optB88-vdW//r2SCAN+rVV10 run on amorphous SiO2 with 4.1 OH per nm², reaction O-H* + Ru(tmm)(CO)3 → O-Ru(CO)3(tmm·H)* (Ru(tmm)(CO)3 = tricarbonyl(trimethylenemethane)ruthenium) at a full inhibitor layer of pivalic acid (bound by tBuCOOH + OH* → C5H9O2* + H2O; 2.8 per nm²), 1.45 nm² cell (remark: not checked against measurements; one patch of a glass that a learned potential made; the slab has a lower form) finished: transition-state energy relative to the separated reactants = 1.36 eV, surface reaction barrier starting from the adsorbed state = 2.25 eV, transition-state energy difference between the inhibited and uninhibited surfaces (inhibited − uninhibited, each at its best site) = 1.46 eV, adsorbed-product state energy with respect to the isolated reactants = 0.13 eV
DFT (LDA) run on tetragonal HfO₂ in P42/nmc with Mo at 6.25% of the cation sites and cation vacancies at 3.12% of the cation sites for charge neutrality, relaxed lattice parameters and positions (zero stress), one Hf₂₉Mo₂O₆₄ SQS, no configurational averaging (remark: the same calculation in r2SCAN+rVV10 missed its lab check; the tetragonal cell is distorted, and is tetragonal only on average) finished: ΔE relative to the polar Pca2_1 phase = 28.6 meV per formula unit
rev-vdW-DF2 run on atomic Ti adlayer on Si-terminated C49-TiSi₂(021) (a < c < b), slab cell with a surface area of 1.36 nm² finished: work function at an adsorbate density of 0.7 nm⁻² = 4.55 eV, q_Bader per adsorbate (average, 0.7 nm⁻²) = 0.95 e, work function at an adsorbate density of 3.7 nm⁻² = 3.71 eV, q_Bader per adsorbate (average, 3.7 nm⁻²) = 0.88 e, work function at an adsorbate density of 18.4 nm⁻² = 3.55 eV, q_Bader per adsorbate (average, 18.4 nm⁻²) = 0.34 e
DFT (r2SCAN) run on amorphous ternary oxide containing indium and zinc in a mole ratio of 1 to 1, In atom (bonded to 5 O; 3.91 Å from the defect) at an O vacancy holding one H (charge +1; as H on metal; the missing O was bonded to 4 In; nearest metals In at 2.1 Å, In at 2.2 Å, In at 2.2 Å, In at 2.4 Å and Zn at 3.5 Å) (remark: not checked against measurements; a learned potential made the glass; without the cell's charged background, about 0.2 eV higher per unit of positive charge; with the core hole its sign may differ) finished: initial-state ΔBE(In 1s) vs. the In mean in the defect-free film = 0.07 eV, defect-induced initial-state shift in the In 1s binding energy of the same atom = 0.00 eV
DFT (r2SCAN) run on Σ59 (553)[1-10] symmetric tilt grain boundary in rock-salt TaC (remark: not checked against measurements) finished: work of separation, W_sep = 5.24 J m⁻²
rev-vdW-DF2 run on clean tantalum (110) surface, ordered monolayer of the thiol C2H6S (R-SH → RS* + ½ H2, R = ethyl), molecules packed at 4.35 per nm², 1 to a cell (remark: not checked against measurements) finished: per-molecule reaction energy ΔEr (from the uncoated surface and gaseous reactant, ΔEr < 0 favorable) = -2.87 eV, energy change per unit area on reaction of the gas with the uncoated surface (negative if energy is released) = -12.5 eV/nm², work function of the bare surface = 5.01 eV
DFT (r2SCAN) run on amorphous indium gallium zinc oxide with an atomic ratio of In:Ga:Zn = 1:3:2, O atom (bonded to 2 Ga and 2 Zn; 2.54 Å from the defect) at an O vacancy holding one H (charge -1; as H on metal; the missing O was bonded to 3 Ga and 1 Zn; nearest metals Ga at 2.0 Å, Ga at 2.2 Å, Ga at 2.4 Å, Zn at 2.4 Å and Ga at 3.0 Å) (remark: not checked against measurements; a learned potential made the glass; it may ionize in a larger cell; metals trap two of the electrons, and in HSE06 such forms are almost never as stable as charge +1; includes a lasting rearrangement of the glass; without the cell's charged background, about 0.2 eV higher per unit of positive charge; with the core hole its sign may differ) finished: initial-state ΔBE(O 1s) vs. the O mean in the defect-free film = 0.29 eV, defect-induced initial-state shift in the O 1s binding energy of the same atom = -0.12 eV
CCSD(T)//ωB97X-D3(BJ) run on I⁻ + SiBr₂⁺ ion-pair channel of gas-phase SiBr₂I under electron impact (remark: not checked against measurements) finished: thermochemical threshold at 0 K = 7.67 eV
RPBE run on lanthanum vacancy on the lanthanum-terminated (111) face of C15-type Al₂La, unreconstructed (remark: the same calculation in r2SCAN missed its lab check on pure metals' adatoms; another, rearranged cut of this plane is lower; this ideal face wouldn't be stable in equilibrium) finished: energy barrier to migration = 0.63 eV
r2SCAN+rVV10 run on pristine Ru(0001) surface, reaction ZnEt* → Zn* + Et* (further dissociation; following ZnEt2 → ZnEt* + Et*; the grafted Zn is bonded to three Ru of the surface), in-plane supercell area 1.01 nm² finished: zero-point energy correction to the activation energy = -0.04 eV, difference in zero-point energy between products and reactants (products minus reactants) = -0.05 eV
PBEsol (partly with r2SCAN force constants) + T-matrix and Boltzmann transport run on zinc-blende AlAs (space group F-43m), Si on As's site, charge -1, no free-carrier scattering, 1e20 defects/cm³ (remark: the same calculation in r2SCAN missed its lab check on dopants that give free carriers; the defect's scattering is probably a little low) finished: relative reduction in κph (300 K) = 28 %, excess thermal resistivity at 300 K = 5.4 m K/kW
PBE0-D3(BJ)//ωB97X-D3(BJ) run on gas-phase dissociative ionization e⁻ + SbH2(NHMe) → SbH2⁺ + NHMe + 2 e⁻ (remark: not checked against measurements) finished: thermochemical threshold at 0 K = 10.94 eV